DFT results

CaCu5-type Ni5Th, +1.5% equibiaxial strain in (0001), other strain components zero / PBEsol / DOS near E_F (about ±0.2 eV) 1.084 states/eV per atom / spin polarisation of the electronic states near the Fermi level -25.61 % / largest single-site spin moment (m_max) 0.271 Bohr magnetons / E_strained − E_unstrained 7.683 meV atom⁻¹ / average in-plane stress (tensile positive) 5.822 GPa